DFT results

orthorhombic NiSeO₄ in Cmcm, transition: Néel by HSE06 fit to orders, Monte Carlo => Néel temperature TN from a fit to HSE06 energies of magnetic orderings 23 K [measured: Néel temperature 27 K (orthorhombic)]